First-principles data

ZrW₂MoN₄ (P2/m, monoclinic), -3% equibiaxial strain in (001)
functional: GGA-PBEsol
density of states within about 0.2 eV of the Fermi energy: 0.400 states/eV per atom
E_strain: 45.23 meV per atom
average in-plane normal stress (+ tensile, − compressive): -24.07 GPa